{"formula": "BaIr2P2", "sg": "P3221, trigonal", "xc": "r²SCAN", "mean Bader basin volume (Ba) [Å³]": 23.4, "mean Bader basin volume (Ir) [Å³]": 21.0, "mean Bader basin volume (P) [Å³]": 16.3}